A Sr atom occupying a K lattice site (6-fold site) in K3 N1 O3 in I4cm (4.17% Sr) was studied in DFT-HSE06, where its calculated widest gap near the Fermi level equals 0.784 eV, its net spin moment of the cell equals 1 μB and its largest spin moment on one atom equals 0.095 μB.